Simulation summary

- thermal ALD of Ir on Ir(211) from Ir(MeCp)(chd), then O2, doses: 10 Pa for 2 s then 100 Pa for 10 s, with 5 s purges, chd: 1,3-cyclohexadiene: a mean-field microkinetic model on rev-vdW-DF2 (worse than guessing on published processes) (remark: this model missed its lab check; every site acts as a step edge in the model; the precursor already loosens a ligand as it lands; the model has no sink for the precursor's carbon, so any that stays limits growth; crowding rests on a rough rule; by-products leave only because the model's crowding weakens their binding; unlimited, CVD-like growth from an endless supply of gas, with solid IrO2 favoured; not yet steady) net Ir GPC at 200 °C 0.53 atoms/nm²